DFT results

With DFT (PBEsol), we obtain for the (100) MgTaNbO6 surface (P-42_1m, no. 113) (9.5 Å slab) an avg. NN distance rNN of 1.909 Å, an extent of the slab's atomic coordinates along the surface normal of 9.217 Å and a shortest nearest-neighbor distance of 1.789 Å.
With PBE+D3(BJ), we obtain for a sheet of In2SeS (R3m) (4 layers) an avg. NN distance rNN of 2.593 Å, a separation of the outermost nuclei along the surface normal of 29.82 Å and an average layer-to-layer distance of 8.182 Å.
Calculations on the (001) rock-salt indium monophosphide surface (Fm-3m, no. 225) (13.7 Å slab) with DFT (PBEsol) yield an avg. NN distance rNN of 2.698 Å, an extent of the slab's atomic coordinates along the surface normal of 11.01 Å and a shortest nearest-neighbor distance of 2.658 Å.
With DFT (PBEsol), we obtain for the (001) B20 PtAl surface (4.9 Å slab) an avg. NN distance rNN of 2.505 Å, an extent of the slab's atomic coordinates along the surface normal of 3.119 Å and a shortest nearest-neighbor distance of 2.477 Å.
With DFT (PBEsol), we obtain for the (110) Ru2ZnSi surface (P4/mmm, no. 123) (6.2 Å slab) an avg. NN distance rNN of 2.488 Å, an extent of the slab's atomic coordinates along the surface normal of 4.290 Å and a shortest nearest-neighbor distance of 2.432 Å.
With DFT (PBE), we obtain for the (110) ordered Ti0.5Zr0.5C surface (P4/mmm, no. 123) (15.9 Å slab) an avg. NN distance rNN of 2.222 Å, an extent of the slab's atomic coordinates along the surface normal of 13.73 Å and a shortest nearest-neighbor distance of 2.078 Å.
With DFT (PBE), we obtain for the (010) CdIn surface (Cmmm, no. 65) (4.7 Å slab) an avg. NN distance rNN of 3.225 Å, an extent of the slab's atomic coordinates along the surface normal of 2.571 Å and a shortest nearest-neighbor distance of 3.179 Å.
With PBE+D3(BJ), we obtain for a sheet of TaPtAs2Br2 (Pm) (1 layer) an avg. NN distance rNN of 2.594 Å, a separation of the outermost nuclei along the surface normal of 4.369 Å, a unit cell dimension a of 3.463 Å and a unit-cell parameter b of 5.796 Å.